{"formula": "Gd3ScO", "sg": "Pm-3m", "xc": "r²SCAN", "calculated band gap [eV]": 0.00}